Relaxed structures from a DFT study of the reaction Ti(N(CH3)2)2Cl2* → Ti(N(CH3)2)Cl2* + N(CH3)2* on Al-terminated γ-TiAl(110) precovered with 5.8 C2H5 per nm²

They can include metastable forms and reference structures, such as a clean host or a free molecule. Learned potentials proposed many of the starting structures, and made any amorphous part.

A slab (Al48C16H40Ti36), relaxed in rev-vdW-DF2 with the first 48 atoms held:
140
Lattice="12.1905 0 0 -4.0635 11.2331 0 0 0 30" pbc="T T F"
Al 0 1.404 6
Al 4.064 1.404 6
Al 8.127 1.404 6
Al 0 4.212 6
Al 4.064 4.212 6
Al 8.127 4.212 6
Al 0 7.021 6
Al 4.064 7.021 6
Al 8.127 7.021 6
Al 0 9.829 6
Al 4.064 9.829 6
Al 8.127 9.829 6
Ti 2.032 0 7.404
Ti 6.095 0 7.404
Ti 10.159 0 7.404
Ti 2.032 2.808 7.404
Ti 6.095 2.808 7.404
Ti 10.159 2.808 7.404
Ti -2.032 5.617 7.404
Ti 2.032 5.617 7.404
Ti 6.095 5.617 7.404
Ti -2.032 8.425 7.404
Ti 2.032 8.425 7.404
Ti 6.095 8.425 7.404
Al 0 1.404 8.808
Al 4.064 1.404 8.808
Al 8.127 1.404 8.808
Al 0 4.212 8.808
Al 4.064 4.212 8.808
Al 8.127 4.212 8.808
Al 0 7.021 8.808
Al 4.064 7.021 8.808
Al 8.127 7.021 8.808
Al 0 9.829 8.808
Al 4.064 9.829 8.808
Al 8.127 9.829 8.808
Ti 2.032 0 10.212
Ti 6.095 0 10.212
Ti 10.159 0 10.212
Ti 2.032 2.808 10.212
Ti 6.095 2.808 10.212
Ti 10.159 2.808 10.212
Ti -2.032 5.617 10.212
Ti 2.032 5.617 10.212
Ti 6.095 5.617 10.212
Ti -2.032 8.425 10.212
Ti 2.032 8.425 10.212
Ti 6.095 8.425 10.212
Al -0.014 1.386 11.558
Al 4.069 1.438 11.606
Al 8.135 1.42 11.608
Al -0.004 4.224 11.593
Al 8.128 4.252 11.617
Al 0.012 7.036 11.607
Al 4.052 9.821 11.623
Al 0.018 9.862 11.573
Al 4.065 4.23 11.72
Al 4.047 6.98 11.692
Al 8.125 7.009 11.712
Al 8.127 9.766 11.678
Ti -2.036 11.228 12.949
Ti 6.116 0.074 13.029
Ti 1.934 2.805 12.984
Ti 10.216 2.806 12.979
Ti -1.91 8.432 13.049
Ti 2.011 8.442 12.978
Ti 6.083 11.192 12.985
Ti 6.154 2.863 13.094
Ti 1.925 5.609 13.121
Ti -1.903 5.681 13.075
Ti 6.012 8.376 13.09
Ti 6.123 5.651 13.208
Al -0.029 1.384 14.201
Al 3.977 1.444 14.249
Al 8.236 1.373 14.291
Al 8.354 4.16 14.269
Al 4.021 9.808 14.343
Al 0.024 9.948 14.254
H 9.22 6.419 14.452
Al 8.091 9.893 14.529
Al 0.084 7.136 14.729
Al -0.036 4.207 14.784
H -2.57 8.144 14.838
Al 3.541 7.005 14.853
C -2.116 7.077 14.892
H 5.721 3.296 15
Al 2.989 4.093 15.12
C 6.473 4.15 15.133
H 5.844 5.091 15.218
Al 6.409 7.763 15.579
H 2.222 0.197 16.393
C -2.339 6.72 16.37
H 1.596 7.925 16.544
C -3.66 10.207 16.505
H -0.928 2.721 16.615
C 7.046 3.874 16.559
H -1.882 5.751 16.591
H 8.767 6.625 16.564
C 0.501 7.862 16.578
H 0.388 10.061 16.566
H 4.575 2.836 16.672
H 7.143 2.788 16.709
C -0.217 3.565 16.724
H 8.044 4.315 16.732
H 0.753 1.111 16.75
C 1.262 0.153 16.933
H 0.768 3.083 16.852
C 3.81 3.596 16.913
C 3.809 7.08 16.888
H -3.181 9.281 16.858
H 4.792 6.605 17.02
H 7.558 10.276 17.02
H -1.944 7.461 17.073
C -0.018 9.19 17.126
H -1.112 9.286 17.107
H 4.377 4.483 17.236
H 3.974 8.138 17.159
H 6.389 4.271 17.343
H 0.265 7.059 17.294
H 2.17 5.715 17.497
C 6.761 7.819 17.583
H 7.729 8.316 17.704
H 2.526 2.101 17.868
C 2.874 6.44 17.933
H 6.017 8.575 17.902
H 1.483 0.115 18.016
C -0.545 4.296 18.032
C 3.006 3.059 18.103
H -1.616 4.535 18.119
H 0.011 5.238 18.152
H 0.306 9.36 18.169
H 2.222 3.75 18.437
H 7.59 5.971 18.419
H 2.27 7.2 18.446
H 5.821 6.048 18.543
C 6.74 6.652 18.578
H 3.446 5.909 18.711
H -0.299 3.665 18.904
H 3.669 2.881 18.968
H 6.826 7.029 19.61
